crystal & symmetry & theory & result \\
\hline
Tl3PO4 & P63 & DFT (r2SCAN) & switching barrier upper bound 40.6 meV/atom; polar well depth upper bound 40.6 meV/atom; non-polar reference's energy above the crystal 40.6 meV/atom \\
TaSeO5 & P1 & DFT (r2SCAN) & switching barrier upper bound 223 meV/atom; polar well depth upper bound 138 meV/atom; ideal switching field upper bound 272 MV/cm \\